{"formula": "uncharged aqueous species [Zn(S₂O₃)(H₂O)₅]", "case": "octahedral, singlet, ligand bound by 1 S; ligand, in any protonation state: thiosulfate", "xc": "ωB97M-V/SMD//B3LYP-D4 with 12 explicit outer waters", "combined IAO charge of all outer-sphere H2O molecules [e]": 0.17}
{"formula": "bare tungsten(110)", "case": "inhibitor layer of 1-hexyne (bound by BuCCH → C6H9* + ½ H2), 1.48 nm² cell", "xc": "RPBE//r2SCAN+rVV10", "remark": "r2SCAN+rVV10 missed its lab check on layers' densities and losses; the full layer's count is a toss-up", "differential adsorption reaction energy per molecule, 4.7 → 5.4 molecules/nm² (negative = exothermic) [eV]": -0.21, "differential adsorption reaction energy per molecule, 5.4 → 6.1 molecules/nm² (negative = exothermic) [eV]": 0.69}
{"formula": "ligand exchange reaction [Ru(H₂O)₆]³⁺ + C₆H₄N₃⁻ → [Ru(C₆H₅N₃)(OH)(H₂O)₄]²⁺ + H₂O in water", "case": "ligand, in any protonation state: benzotriazole", "xc": "PBE0-D3(BJ)/SMD//B3LYP-D4 with 12 explicit outer waters", "remark": "the same calculation in ωB97M-V/SMD missed its lab check; the method's mean absolute error on like measurements is 2.2 log units", "common logarithm of the equilibrium binding constant at 25 °C": 14.2}
{"formula": "ligand-exchange equilibrium [Sb(OH)₆]⁻ + H₂O₂ ⇌ [Sb(HO₂)(OH)₅]⁻ + H₂O in water", "case": "ligand, in any protonation state: peroxide", "xc": "r2SCAN-D4/SMD//B3LYP-D4 with 12 explicit outer waters", "remark": "not checked against measurements, and ωB97M-V/SMD's mean absolute error on binding constants is 1.8 log units", "logarithm of the equilibrium constant (log_10 K) at 25 °C": 1.8}
{"formula": "low-k organosilicate glass (SiCOH) with a 2:3 CH3:Si ratio (Si₂₇C₁₈O₄₅H₅₄ supercell)", "case": "reaction Si-CH3 + H2O → Si-OH + CH4 of one molecule with one Si-CH3 bond, at one 1.83 Å bond picked for a low transition state, with the attacked Si bonded to 3 O and 1 C, and the leaving C to 3 H and 1 Si at angles of 111°, 111° and 111° to the bond, at the transition state", "xc": "r2SCAN+rVV10", "remark": "the glass is a bond-switching model", "imaginary-mode wavenumber with the rest of the host held rigid [cm^-1]": 1190, "Si(attacked)–C(leaving) distance [Å]": 2.18, "interatomic distance from the attacked Si center to the O of the reacting molecule [Å]": 1.76, "separation between the incoming molecule's O and the transferred H [Å]": 1.13, "interatomic distance between the departing C and the migrating H [Å]": 1.48}
{"formula": "chlorine substituting for oxygen in amorphous indium gallium oxide with In:Ga = 1:2", "case": "mean over sites, Fermi level at the conduction band minimum, against ½Cl2 and ½O2", "xc": "r²SCAN", "remark": "a learned potential made the glass; not checked against measurements; some of its traps are shallow in r2SCAN, and may ionise in a larger cell", "E^f (q = -1) [eV]": 3.42}
{"formula": "amorphous multicomponent oxide with In, Ga and Zn cations in a mole ratio of 4:2:3", "case": "O atom (bonded to 1 In and 1 Ga; 2.94 Å from the defect) at an O vacancy (charge 0; the missing O was bonded to 2 In, 1 Ga and 1 Zn; nearest metals In at 1.7 Å, Zn at 1.9 Å, In at 2.5 Å, Ga at 2.6 Å and Zn at 3.5 Å)", "xc": "HSE06 on r2SCAN geometries", "remark": "such values missed their lab check; a learned potential made the glass; it may ionize in a larger cell", "¹⁷O QCC (C_Q) [MHz]": 5.18}
{"formula": "2H-AlN", "case": "P_Al, charge -2, P relaxed off the site, no free-carrier scattering, 1e20 defects/cm³, averaged over directions", "xc": "HSE06 (partly with r2SCAN force constants) + T-matrix and Boltzmann transport", "remark": "the same calculation in r2SCAN missed its lab check on dopants that give free carriers; the defect's scattering is probably a little low", "decrease in the lattice contribution to the thermal conductivity at 300 K [%]": 71, "added lattice thermal resistivity Δ(1/κ_L) at 300 K [m K/kW]": 7.4}
{"formula": "gas-phase reaction PH2(OEt) → PH + EtOH", "xc": "PBE0-D3(BJ)", "remark": "not checked against measurements", "reaction enthalpy ΔH_r at T = 298 K [kJ/mol]": 215.6, "entropy of reaction at 298 K and 1 bar [J/(mol K)]": 154}
{"formula": "polar orthorhombic (Pca2_1) HfO₂, Gd on 6.25% of cation sites, Ti on 3.12% of cation sites, compensating O vacancies on 1.56% of O sites", "case": "stress-free, one quasi-random Hf29Gd2TiO63 cell", "xc": "PBEsol", "remark": "not checked against measurements", "mean electronic dielectric constant": 5.14}
{"formula": "aqueous [SbF5(H2O)]", "case": "octahedral, singlet", "xc": "B3LYP-D4/C-PCM with no outer waters", "r(Sb–F) [Å]": 1.920, "Sb–O(water) bond distance [Å]": 2.119}
{"formula": "Zr3P", "sg": "P42/n", "xc": "rev-vdW-DF2", "remark": "not checked against measurements", "ΔH_f(298 K) from Zr(s) and P(s, black), harmonic approximation [eV/atom]": -0.904}
{"formula": "individual Ru atom on the (100) surface of Nb", "xc": "RPBE", "remark": "the same calculation in r2SCAN+rVV10 missed its lab check on barriers", "lowest hopping diffusion barrier [eV]": 1.486, "exchange diffusion barrier with a surface atom [eV]": 1.756}
{"formula": "O_i near the interfaces of the HfO₂/SiO₂/Si(001) stack", "case": "0.6 Å into the Si from interface 1, the upper (001) face of Si against SiO2, bonded to 2 Si at charge 0, bonded to 2 Si at charge -2", "xc": "TASK", "remark": "one site in one model; shallow levels aren't counted", "equilibrium charge state for any Fermi level position in the Si gap [e]": 0.00}
{"formula": "gaseous HfCl3(NHtBu)", "xc": "PBE0-D3(BJ)", "molecular dipole [D]": 3.42, "HOMO eigenvalue [eV]": -7.60, "calculated ΔE_HOMO-LUMO [eV]": 6.10, "zero-point vibrational energy (ZPVE) [kJ/mol]": 370.5, "standard molar entropy S°_m(298 K) [J/(mol K)]": 492, "harmonic wavenumber of the strongest infrared band [cm^-1]": 1246}
{"formula": "Ir", "sg": "Fm-3m", "case": "(401) surface, unreconstructed, vicinal to (100)", "xc": "LDA on rescaled PBEsol geometries", "remark": "not checked against measurements", "E_surf [J m⁻²]": 3.65}